At the HSE06 with spin–orbit coupling level, the junction between Si0.09375Ge0.90625 and Al0.25Ga0.75As (substrate: Al0.25Ga0.75As(110)) (remark: this method failed a lab check: barrier for electrons) shows a conduction band offset ΔEc (positive if lower in Si0.09375Ge0.90625) of 0.193 eV.
At the r²SCAN with HSE06 band edges level, O-terminated diamond (001) with a TaNi2Ga overlayer (remark: this method failed its lab check) shows an n-type SBH of 2.90 eV and a p-type SBH of 2.39 eV.
At the r²SCAN+rVV10 level, ferroelectric orthorhombic HfO2 (110) on a trigonal Te (10-10) substrate shows a work of separation of 0.58 J/m^2, a minimum interfacial distance of 2.09 Å and an interface dipole Δ of -0.29 eV.
According to r²SCAN, β-Ga2O3 (010) with a TiH2 overlayer has an interface energy per unit area of 1.17 J/m^2.
According to r²SCAN with hybrid band edges, amorphous Sc0.7Ga0.3O1.5 on GaN (remark: a learned potential made the glass; this method failed a lab check: barrier for electrons) has a conduction-edge offset (barrier for electrons) of 1.476 eV.
At the r²SCAN+rVV10 with HSE06 band edges level, a VTe2 contact to 1L-PtTe2 (remark: this method failed a lab check: a barrier's change between two contacts, against spectra) shows an n-type SBH of 0.678 eV and a p-type SBH of -0.027 eV.
According to r²SCAN+rVV10, Fd-3m La2Zr2O7(110) on Im-3m W(110) (remark: an idealized interface; this method failed its lab check) has a frozen-ion inverse interfacial capacitance of 4.3 m²/F and an extra SiO₂-equivalent thickness with electronic screening only of 1.5 Å.
According to r²SCAN with HSE06 band edges, AlGaN2 (10-10) with a PtZn overlayer (remark: this method failed its lab check) has an n-type SBH of 2.20 eV and a p-type SBH of 1.98 eV.